Computed values

formula	symmetry	system	method	formation energy [eV]
Hf1 O6 Pt2	P-31m	neutral platinum vacancy defect (Vac_Pt), 27-atom cell, chemical potentials of the pure elements	PBEsol	3.98
ordered AlP0.25Sb0.75	R3m	neutral antimony vacancy defect (Vac_Sb) (site 3 of 3), 32-atom cell, chemical potentials of the pure elements	PET-OMAD-S (machine-learned potential)	3.08
Ti10PdSb5	C2	neutral Ti vacancy (6-fold site), 32-atom cell, from the pure elements	PBEsol	1.93
Al8 Cu2 Ni3 Rh3	P4/mmm	neutral nickel-on-copper antisite (Ni_Cu), 32-atom cell, chemical potentials of the pure elements	PBEsol	-0.85